Calculated properties

Task: estimate the B3LYP-D3(BJ) saddle energies with OrbMol vibrations in transition-state theory and a hole-coating simulation result for SiHMe2(OiPr), 210 °C.
Answer: common logarithm of the pressure–time product needed to coat the hole, in Pa·s 11.1 and log10 of the fractional coverage of the slower surface -4.29